Calculated properties

r2SCAN+rVV10//rev-vdW-DF2 gives the reaction Rh(acac)(cod)* → Rh(acac)* + cod* on Rh(111) precovered with 1.3 acac per nm² (1.57 nm² cell, acac: acetylacetonate, cod: 1,5-cyclooctadiene) (remark: the same calculation in rev-vdW-DF2 missed its lab check on clean surfaces' barriers; the slab's lower magnetic state isn't used) an activation energy from the adsorbed reactant of 2.47 eV and an apparent activation energy relative to the gas-phase reactant of -0.58 eV.
rev-vdW-DF2 gives the reaction Ti(CH3)Cl3* → TiCl3* + CH3* on Al-terminated Al3Ti(110) precovered with 7.1 CH3 per nm² (1.4 nm² cell) (remark: this method missed its lab check on clean surfaces' barriers; an adsorbed state may be short-lived; the layer has a lower arrangement that the search missed; the saddle has no imaginary mode on a rigid slab; the program warned about an electronic state; the search may have missed a lower arrangement of the layer; the layer is metastable; a lower path may have been missed) an activation energy from the adsorbed reactant of 1.37 eV.
optB88-vdW//rev-vdW-DF2 gives the decomposition of chemisorbed or physisorbed SiCl₂N(CH₃)₂ to surface-bound SiClN(CH₃)₂ and Cl on Co/Si-terminated CoSi₂(110) (remark: the same calculation in rev-vdW-DF2 missed its lab check) an activation energy from the adsorbed reactant of 0.32 eV.
optB88-vdW//rev-vdW-DF2 predicts that the reaction AlH2(hfac)* → AlH2* + hfac* on Al/Cu-terminated η2-CuAl(001) (axes b < c < a) (hfac: hexafluoroacetylacetonate) (remark: the same calculation in rev-vdW-DF2 missed its lab check; only an estimate, as no saddle converged) has an activation energy from the adsorbed reactant of 1.24 eV and an apparent activation energy relative to the gas-phase reactant of -2.36 eV.
RPBE//rev-vdW-DF2 predicts that the bond-breaking step MoCl₅* → MoCl₄* + chlorine adatom on molybdenum (321) with a preadsorbed NH density of 10.8 nm⁻² (lateral cell area: 1.11 nm²) (remark: the layer rearranges into a higher form than its reference, and a lower one may exist; the saddle has no imaginary mode on a rigid slab) has an activation energy from the adsorbed reactant of 0.34 eV.
r2SCAN+rVV10//rev-vdW-DF2 predicts that the reaction AlH3(N(CH3)3)* → AlH3* + N(CH3)3* on Al/Ni-terminated NiAl(110) precovered with 3.7 (Cp) per nm² (lateral cell area: 1.64 nm²) (remark: the same calculation in rev-vdW-DF2 missed its lab check on clean surfaces' barriers; the layer rearranges into a higher form than its reference, and a lower one may exist; only an estimate, as no saddle converged) has an activation energy from the adsorbed reactant of 0.91 eV.
optB88-vdW//rev-vdW-DF2 predicts that hydrogen transfer from cyclo[C(CH₂)CCHCHCH]* to the Al-terminated D0_23-ZrAl₃(110) surface, giving cyclo[C(CH₂)CCCHCH]* + H* (remark: the same calculation in rev-vdW-DF2 missed its lab check) has an activation energy from the adsorbed reactant of 1.29 eV.
r2SCAN+rVV10//rev-vdW-DF2 gives the reaction Ru(cymene)(tmm)* → Ru(cyclo[C(CH(CH3)2)CHCHC(CH2)CHCH])(tmm)* + H* on Ru(0001) precovered with 10.1 H per nm² (1.59 nm² cell, cymene: p-cymene, tmm: trimethylenemethane) (remark: the same calculation in rev-vdW-DF2 missed its lab check on clean surfaces' barriers; the search may have missed a lower arrangement of the layer) an activation energy from the adsorbed reactant of 0.32 eV.
rev-vdW-DF2 predicts that the decomposition step of surface-bound cyclic C(CH₂CH₃)CH₂CH₂CH₂CH to cyclic C(CH₂CH₃)CH₂CH₂CHCH plus adsorbed H on Ir(100) (remark: this method missed its lab check) has an activation energy from the adsorbed reactant of 0.37 eV and an apparent activation energy relative to the gas-phase reactant of -1.45 eV.
RPBE//rev-vdW-DF2 gives the reaction SiH3CH3* → CH3* + SiH3* on Si-terminated tetragonal MoSi2(112) precovered with 16.9 Si per nm² (1.24 nm² cell) (remark: the surface itself rearranges; the layer rearranges into a lower form than its reference; the layer has a lower arrangement that the search missed; counts from the reactant's rearranged layer; the top may be too high, as its layer is in a higher form than the reactant's; the reactant is unbound in this method, so this means little) an activation energy from the adsorbed reactant of 1.53 eV.
RPBE//rev-vdW-DF2 gives cyclo[CH₂CHCHCHCHCH] ligand loss from Ru(cyclo[CH₂CHCHCHCHCH])(CO)₃* to give Ru(CO)₃* and cyclo[CH₂CHCHCHCHCH]* on Al/Ru-terminated RuAl(110) (remark: a ligand is bound by another atom than usual; an earlier saddle may be higher; the top lies below the separated reactants or products) an activation energy from the adsorbed reactant of -0.16 eV.
rev-vdW-DF2 gives H atom transfer from adsorbed AlH(CH₃)₂Cl to the Al-terminated Ni₂Al₃(101̄1) surface, leaving Al(CH₃)₂Cl* (remark: this method missed its lab check) an activation energy from the adsorbed reactant of 0.38 eV.
r2SCAN+rVV10//rev-vdW-DF2 gives the reaction Hf(N(CH3)2)Cp(NH)* → HfCp(NH)* + N(CH3)2* on Hf/N-terminated HfN(100) (remark: the same calculation in rev-vdW-DF2 missed its lab check) an activation energy from the adsorbed reactant of 1.33 eV.
r2SCAN+rVV10//rev-vdW-DF2 gives the reaction AlH3(N(CH3)3)* → AlH3* + N(CH3)3* on Al/Co-terminated CoAl(110) precovered with 3.3 CH2CHCH2 per nm² (lateral cell area: 0.91 nm²) (remark: the same calculation in rev-vdW-DF2 missed its lab check on clean surfaces' barriers; only an estimate, as no saddle converged; the slab's lower magnetic state isn't used) an activation energy from the adsorbed reactant of 0.56 eV and an apparent activation energy relative to the gas-phase reactant of -2.76 eV.
optB88-vdW//rev-vdW-DF2 gives Cu(hfac)(cod)* → Cu(cyclo[CH₂CH₂CHCHCH₂CHCHCH])(hfac)* + H* on θ-CuAl₂(001), Al-terminated, + 1.6 CH₃CH(CH₂)CH₃/nm² (1.83 nm² cell, cod: 1,5-cyclooctadiene, hfac: hexafluoroacetylacetonate) (remark: the same calculation in rev-vdW-DF2 missed its lab check on clean surfaces' barriers; the surface itself rearranges; an adsorbed state may be short-lived; it may split as it lands; the layer has a lower arrangement that the search missed) an activation energy from the adsorbed reactant of 1.46 eV.